PBEsol predicts that ScAgGa (Immm, No. 71) has a bulk modulus of 94 GPa.
MACE-MPA-0 (machine-learned potential) gives K2AgAuSeS (Cm) a volume of 28 Å³/atom.
PET-OMAD-S+D3(BJ) (machine-learned potential) gives Rb₆TaNbSe₆Te₂ (Cm, No. 8) a shear modulus (Hill average) of 8.79 GPa, a Young's modulus (Hill average) of 22.80 GPa, a highest zone-centre vibration of the computed cell of 323.6 cm⁻¹, an energy of mixing from Rb3NbSe3Te and Rb3TaSe3Te in the Cmc21 structure of -0.016 meV/atom, a Poisson's ratio (Hill average) of 0.296 and a longitudinal speed of sound in a polycrystal of 2.554 km/s.
PBEsol predicts that the Cu_Ni defect in Ba₃CaNi (R3̄m, No. 166) (1 in 7) has a lattice constant a of 8.589 Å, a lattice constant c of 10.50 Å, a mean distance from the doped site to its 6 nearest neighbours of 3.127 Å and a change in volume per atom of 1.291 %.
r2SCAN+D3(BJ) gives PdNb2Se6 (C2/m) a density of 6.417 g/cm³, a mean distance to the nearest neighbour of 2.526 Å, a lattice constant a of 12.53 Å, a lattice constant b of 3.381 Å, a lattice constant c of 10.44 Å and a β of the conventional cell of 116.3 °.
optB88-vdW predicts that the (001) surface of Ru5AuGa6 (Immm) (19.1 Å film) (remark: doubtful: it includes the strain energy of another functional's geometry) has a surface energy of 1.7 J/m2.
r2SCAN+D3(BJ)+SOC predicts that the In_Al defect in Zr₃AlC₂ MAX phase (1 in 6) has a density of states within about 0.4 eV of the Fermi level of 0.267 states/eV per atom.
r2SCAN gives a (10-10) film of SnAs (about 10 Å thick, with Sb for the outermost As) a theoretical band gap of 0.0 eV.